formula	symmetry	functional	result
RbSc2TlSe4	P-6m2, hexagonal	HSE06 hybrid DFT	density 5.374 g/cm³; mean distance to the nearest neighbour 2.888 Å; lattice constant a 3.985 Å; lattice constant c 15.62 Å; mean distance from the Sc site to its 6 nearest neighbours 2.737 Å
Rb4AuI2Cl	Imma, orthorhombic	HSE06 hybrid DFT	density 3.703 g/cm³; mean distance to the nearest neighbour 3.525 Å; lattice constant a 10.14 Å; lattice constant b 14.37 Å; lattice constant c 10.19 Å